Computed values

BaTiN2 (space group P4/nmm) was studied in RS-DDH, where its theoretical smallest direct gap equals 1.971 eV.